Computed values

At the GGA-PBE level, a (110) film of FeAl (thickness ~8 Å, Sn replacing the outermost Al atoms) (remark: doubtful) shows a density of states N(E) averaged over approximately EF ± 0.2 eV of 0.995 states/eV per atom.

According to LDA, B2 PdCu(110) surface [Pm-3m] (d_slab = 6.3 Å) (remark: doubtful) has a density of states N(E) averaged over approximately EF ± 0.2 eV of 0.856 states/eV per atom.

According to vdW-DF-C09, the (100) surface of CoNiSi2 [Pmn21] (7.9 Å film) has a density of states N(E) averaged over approximately EF ± 0.2 eV of 0.481 states/eV per atom.

According to GGA-PBEsol, ordered W0.25Mo0.75(010) surface [Immm] (d_slab = 4.4 Å) has a density of states N(E) averaged over approximately EF ± 0.2 eV of 1.084 states/eV per atom.

According to LDA, the (100) surface of Ni2GeSi [Pmn21] (6.8 Å film) has a density of states N(E) averaged over approximately EF ± 0.2 eV of 0.412 states/eV per atom.

According to GGA-PBE, CrCo [P4/mmm] has a density of states N(E) averaged over approximately EF ± 0.2 eV of 0.775 states/eV per atom and an average vF of 4.108 10⁵ m/s.

According to GGA-PBE, tetragonal BaNi2As2(100) surface [I4/mmm] (d_slab = 12.2 Å) has a density of states N(E) averaged over approximately EF ± 0.2 eV of 0.670 states/eV per atom.

According to GGA-PBEsol, CoPdSi2(100) surface [P2_1] (d_slab = 4.6 Å) has a density of states N(E) averaged over approximately EF ± 0.2 eV of 0.523 states/eV per atom.

At the r²SCAN level, Heusler TiFe2Sn(110) surface (d_slab = 8.4 Å) (remark: doubtful) shows a density of states N(E) averaged over approximately EF ± 0.2 eV of 0.858 states/eV per atom.

According to GGA-PBE, PtNiSi(100) surface [I-4m2] (d_slab = 3.9 Å) has a density of states N(E) averaged over approximately EF ± 0.2 eV of 0.525 states/eV per atom.

According to LDA, AuTlSe2(100) surface [I-4m2] (d_slab = 3.7 Å) (remark: doubtful: the cells may differ in a second way, such as a distortion that only some of them made, so their differences needn't come from the stated change) has a density of states N(E) averaged over approximately EF ± 0.2 eV of 1.148 states/eV per atom.

According to LDA, CaNi2Si2(100) surface [I4/mmm] (d_slab = 4.0 Å) has a density of states N(E) averaged over approximately EF ± 0.2 eV of 0.765 states/eV per atom.

At the GGA-PBEsol level, the (11-20) surface of Sc2CuGeN4 [P-6m2] (8.5 Å film) shows a density of states N(E) averaged over approximately EF ± 0.2 eV of 0.131 states/eV per atom.

According to LDA, a sheet of MoSeTe [P2_1/m] (1-layer) has a density of states N(E) averaged over approximately EF ± 0.2 eV of 0.339 states/eV per atom.

According to LDA, RbC8(10-10) surface [P6/mmm] (d_slab = 17.1 Å) has a density of states N(E) averaged over approximately EF ± 0.2 eV of 0.426 states/eV per atom.

At the GGA-PBEsol level, Ga2CO(11-20) surface [P3m1] (d_slab = 6.6 Å) (remark: doubtful) shows a density of states N(E) averaged over approximately EF ± 0.2 eV of 0.067 states/eV per atom.

At the GGA-PBE level, PtSeTe(11-20) surface [P3m1] (d_slab = 7.9 Å) shows a density of states N(E) averaged over approximately EF ± 0.2 eV of 0.678 states/eV per atom.

According to WC, a (100) film of SnSb (~15 Å thick) (remark: doubtful: the average over energy may be far from the value at the Fermi level itself, and can even change the other way) has a density of states N(E) averaged over approximately EF ± 0.2 eV of 0.500 states/eV per atom.

According to GGA-PBE, fluorite-type AuGa2(111) surface (d_slab = 14.1 Å) has a density of states N(E) averaged over approximately EF ± 0.2 eV of 0.369 states/eV per atom.

According to LDA, a sheet of C2As2Te [P-3m1] (2-layer) has a density of states N(E) averaged over approximately EF ± 0.2 eV of 0.222 states/eV per atom.

At the WC level, D022 VNi3(100) surface (d_slab = 7.1 Å) shows a density of states N(E) averaged over approximately EF ± 0.2 eV of 1.252 states/eV per atom.

At the GGA-PBE level, a (001) film of VO2 (~7 Å thick) shows a density of states N(E) averaged over approximately EF ± 0.2 eV of 0.453 states/eV per atom, a spin polarisation near the Fermi level of 95.19 % and a maximum atom-resolved spin moment of 0.742 μ_B.

According to r²SCAN, CdO [Fm-3m] (remark: doubtful) has a density of states N(E) averaged over approximately EF ± 0.2 eV of 0.016 states/eV per atom.

According to LDA, NiCu5(100) surface [C2/m] (d_slab = 4.1 Å) has a density of states N(E) averaged over approximately EF ± 0.2 eV of 0.429 states/eV per atom.

According to LDA, InPN2 [P3m1] has a density of states N(E) averaged over approximately EF ± 0.2 eV of 0.227 states/eV per atom.

At the WC level, rutile-type IrO2(001) surface (d_slab = 4.7 Å) shows a density of states N(E) averaged over approximately EF ± 0.2 eV of 1.054 states/eV per atom.

According to GGA-PBE, Pt2Bi3Sb(0001) surface [R-3] (d_slab = 4.0 Å) (remark: doubtful) has a density of states N(E) averaged over approximately EF ± 0.2 eV of 0.344 states/eV per atom.

According to optB86b-vdW, the (110) surface of rock-salt InN [Fm-3m] (9.8 Å film) has a density of states N(E) averaged over approximately EF ± 0.2 eV of 0.149 states/eV per atom.

At the GGA-PBEsol level, MnFe3 [Cmmm] shows a density of states N(E) averaged over approximately EF ± 0.2 eV of 1.063 states/eV per atom, an average vF of 3.062 10⁵ m/s, a spin polarisation near the Fermi level of 42.08 %, an isotropic shear modulus μ (Hill approximation) of 106.7 GPa, a polycrystalline Young's modulus (Hill) of 278.1 GPa and a maximum atom-resolved spin moment of 2.173 μ_B.

At the GGA-PBEsol level, D022 TaAl3 shows a density of states N(E) averaged over approximately EF ± 0.2 eV of 0.166 states/eV per atom and an average vF of 3.458 10⁵ m/s.

According to LDA, the (0001) surface of hcp Li [P63/mmc] (10.0 Å film) has a density of states N(E) averaged over approximately EF ± 0.2 eV of 0.527 states/eV per atom.

At the GGA-PBEsol level, a (001) film of AuSn4 (~10 Å thick) shows a density of states N(E) averaged over approximately EF ± 0.2 eV of 0.458 states/eV per atom.